Calculated properties

compound & symmetry & method & electron effective mass [m0] \\
\hline
C18H32CuN2O8P2 & P-1 & r2SCAN+rVV10 & 28.00 \\